* Al3Nb (niobium trialuminide) in I4/mmm, Al interstitial, Strukturbericht D0_22: r2SCAN + transition-state theory with r2SCAN vibrations (remark: this method missed its lab check on diffusion in compounds) log10 of the defect's own diffusion coefficient in cm²/s at 300 °C (in the basal plane) -12.4
* saddle point for the gas-phase In(CH3)3 + H → In(CH2)(CH3)2 + H2 abstraction reaction, doublet pathway: ωB97X-D3(BJ) C-H distance (breaking bond) 1.36 Å, C-H Mayer bond order (breaking bond) 0.46, H-H distance (forming bond) 0.95 Å, H-H Mayer bond order (forming bond) 0.49
* zinc-blende silicon carbide, substitutional Cu impurity at the C site, net charge +3, off-centre Cu in the optimised geometry, akin to an interstitial with an adjacent vacancy, scattering by mobile carriers omitted: HSE06 (partly with r2SCAN force constants) + T-matrix and Boltzmann transport (remark: the same calculation in r2SCAN missed its lab check on dopants that give free carriers; the defect's scattering is probably a little low; may not be converged in the phonon mesh; from a small supercell, whose images affect the defect strongly) threshold defect concentration (lowering the lattice thermal conductivity at 300 K by 10%) 1.5e+18 cm⁻³, threshold defect concentration (lowering the lattice thermal conductivity at 300 K by 50%) 3.1e+19 cm⁻³
* Si-terminated tetragonal MoSi2(112) surface with one Si atom at 2.5 Å depth replaced by Ge: RPBE on rescaled rev-vdW-DF2 geometries (remark: the same calculation in rev-vdW-DF2 missed its lab check on pure metals) substitution energy (Ge taken from solid Ge, Si returned to solid Si) 0.79 eV, segregation energy (from the like site 4.4 Å deep, negative if this site is favored) 0.13 eV
* gas-phase electron-impact dissociative ionization CFBrI + e⁻ → F⁺ + CBrI + 2e⁻: CCSD(T)//ωB97X-D3(BJ) (remark: not checked against measurements) thermochemical threshold energy at 0 K 21.49 eV
* amorphous InGaZnO4 (cooled at 270 K/ps), O atom (bonded to 2 In, 1 Ga and 1 Zn at 1.92 to 2.37 Å), defect-free, quenched sample 8: r²SCAN (remark: such values missed their lab check; a learned potential made the glass; the sign means little, as η is near 1) quadrupole coupling C_Q of ¹⁷O -2.40 MHz, field-gradient asymmetry η 0.94
* amorphous sp²-BN, reaction B-N + NH3 → B-NH2 + H-N of one molecule with one B-N bond, at a typical 1.46 Å bond making B–N–B angles of 106° and 128°, target B bonded to 3 N, leaving N to 3 B: transition-state theory on r2SCAN+rVV10 (remark: not checked against measurements; the glass is a bond-switching model; other bonds change too; the highest of 2 saddles; no tunnelling or back reaction) log10 of the rate per bond in s⁻¹ (in equilibrium with the gas at 1 bar, 400 °C) -11.2, log10 of the rate per bond in s⁻¹ (in equilibrium with the gas at 1 bar, 900 °C) -4.6
* the reaction Al(CH3)2I* → Al(CH3)I* + CH3* on Cu(111): harmonic transition-state theory on RPBE//rev-vdW-DF2 log10 of the forward rate constant in s⁻¹ (200 °C) 3.9, log10 of the forward rate constant in s⁻¹ (300 °C) 5.3, log10 of the forward rate constant in s⁻¹ (400 °C) 6.3, log10 of the reaction probability per collision from the gas (300 °C) -8.0
* CoSi2(001)/t-ZrO2(100)/CoSi2(001) capacitor (P42/nmc film, Si-terminated electrodes) under short-circuit boundary conditions, 8 cation planes thick, clamped to the polar phase's lattice, pseudocubic indices, fourfold axis in the plane along the polar phase's long axis, fluorite-type CoSi2 strained to fit the film, abrupt single-domain model: LDA on r2SCAN+rVV10 geometries (remark: not checked against measurements; the film's middle turned polar) out-of-plane electric field in the film (magnitude) 0.1 MV/cm
* unimolecular gas-phase decomposition of Rh(CO) to Rh + CO: r2SCAN-D4//ωB97X-D3(BJ) (remark: not checked against measurements; a ground state's spin is unsure; an atom's spin-orbit lowering may be too small) bond dissociation energy at 0 K 2.41 eV
* freestanding HfO2 membrane with (100) faces and 6 cation layers, derived from the polar oIII polymorph (Pca2_1), polar axis along c, under -3% biaxial strain, clean surfaces: r2SCAN+rVV10 (remark: the same calculation in HSE06 missed its lab check; the k-mesh can miss a band edge) ionisation energy (from the bulk band edge, mean of both faces) 8.17 eV
* single-atom Sc on a suspended graphene sheet with a 4N-substituted divacancy rim: r2SCAN+rVV10 (remark: not checked against measurements; leaving the opening costs more) barrier to pass through the sheet from where it lands 1.06 eV
* (0001) surface of β-Si3N4 terminated by NH2 (6.0 nm⁻²) and NH (6.0 nm⁻²), etch step (*N)2(*NH)Si(SH) + HF(g) + H2O(g) → (*N)2(*NH)SiF + H2O(g) + H2S(g) (HF replacing SH, with H2O as the proton's relay), 1.50 nm² supercell: r2SCAN+rVV10 (remark: this method missed its lab check on barriers; a barrierless path may exist; a higher saddle may lie on the way; a lower adsorbed state, with the proton already passed, may exist) activation barrier (from the adsorbed state) 1.68 eV
* GaN, layered hexagonal, buckling suppressed by constraint, Y dopant on 8.33% of cation sites, film constrained in plane to the (0001) net of the wurtzite phase, equibiaxial strain -1%, alloy modeled by one Ga44Y4N48 SQS: r2SCAN+rVV10 effective coordination number of Ga 3.1, mean bond length of Ga 1.844 Å, effective coordination number of Y 4.2, mean bond length of Y 2.182 Å, effective coordination number of N 2.9, mean bond length of N 1.847 Å
* amorphous phase of In-Ga-Zn-O with 5:1:3 cation stoichiometry, Zn atom (bonded to 4 O; 3.75 Å from the defect) at an O vacancy (charge 0; the missing O was bonded to 2 In and 1 Zn; nearest metals In at 1.4 Å, In at 2.1 Å, Zn at 2.2 Å, In at 3.2 Å and Zn at 3.3 Å): r²SCAN (remark: not checked against measurements; a learned potential made the glass; with the core hole its sign may differ) initial-state Zn 1s binding-energy shift (relative to its element's mean in the defect-free film) -0.29 eV, initial-state Zn 1s binding-energy shift (relative to the same atom without the defect) 0.04 eV
* amorphous phase of In-Ga-Zn-O with 4:1:1 cation stoichiometry, O atom (bonded to 3 In and 1 Zn; 2.82 Å from the defect) at an O vacancy holding one H (charge -1; as H on metal; the missing O was bonded to 1 In and 2 Ga; nearest metals Zn at 1.7 Å, In at 1.8 Å, In at 2.3 Å, In at 2.4 Å and Ga at 3.5 Å): LAK on r2SCAN geometries (remark: such values missed their lab check; a learned potential made the glass; metals trap two of the electrons, and in HSE06 such forms are almost never as stable as charge +1) quadrupole coupling C_Q of ¹⁷O 3.68 MHz
* gas-phase reaction TiHCl3 → TiCl3 + H: a collision-limit estimate on ωB97M(2)//PBE0-D3(BJ) (remark: not checked against measurements) log10 of an upper bound on the high-pressure rate constant in s⁻¹ (200 °C) -7.1, log10 of an upper bound on the high-pressure rate constant in s⁻¹ (300 °C) -3.0, log10 of an upper bound on the high-pressure rate constant in s⁻¹ (400 °C) -0.1
* CoSi2 (cobalt disilicide) in Fm-3m, interstitial P atom: RPBE + defect scattering theory (remark: not checked against measurements; a host atom left its site as it relaxed) residual resistivity in the dilute limit 13.9 μΩ cm per at.%
* HfN in Fm-3m: optB86b-vdW on r2SCAN geometries formation energy -1.9 eV per atom [lab value: formation enthalpy -88.2 kcal/mol, or -1.91 eV/atom (B1, 298 K)]
* amorphous phase of In-Ga-Zn-O with 1:1:4 cation stoichiometry, O atom (bonded to 1 Ga and 2 Zn at 1.84 to 1.94 Å), non-defective cell, melt-quench realization 4: r2SCAN with semicore states (remark: such values missed their lab check; a learned potential made the glass) quadrupole coupling C_Q of ¹⁷O 1.76 MHz
* Cl on O's site in amorphous In-Zn oxide (In:Zn = 2:1), mean over sites, Fermi level at the conduction band minimum, against ½Cl2 and ½O2: HSE06 (relaxed in HSE06) (remark: a learned potential made the glass; not checked against measurements; some sites trap no further electrons) formation energy (charge +1) 1.02 eV
* (10-14) facet of CoCl2, reaction Co* + 2 Cl* + CO(g) → Co vacancy + CoCl2(CO)(g) at a top Co atom (originally bonded to 5 Cl), surface unit cell of 1.49 nm²: HSE06-D3(BJ)//r2SCAN+rVV10 (remark: not checked against measurements; another spin state is close in energy) overall reaction energy per atom removed 2.95 eV
* bare Mo(110), reaction [C6H17N2Si]* + Mo(MeCp)(CO)2(NO) → [C6H17N2Si]Mo(MeCp)(CO)(NO)* + CO (Mo(MeCp)(CO)2(NO) = dicarbonyl(methylcyclopentadienyl)(nitrosyl)molybdenum) at a full inhibitor layer of bis(dimethylamino)dimethylsilane (bound by SiMe2(NMe2)2 → SiC6H17N2* + ½ H2; 2.0 per nm²), 1.54 nm² cell, gas at 10 Pa: transition-state theory on r2SCAN+rVV10 (remark: not checked against measurements; an unconfirmed saddle; with estimated vibrations) log10 of the prefactor of the reaction from the adsorbed state in s⁻¹ (250 °C) 9.3, log10 of the rate constant of the reaction from the adsorbed state in s⁻¹ (250 °C) -12.4
* the gas-phase dissociative ionization e⁻ + InCl2(NHtBu) → InCl(NHtBu) + Cl⁺ + 2 e⁻: PBE0-D3(BJ)//ωB97X-D3(BJ) (remark: not checked against measurements) thermochemical threshold energy at 0 K 16.75 eV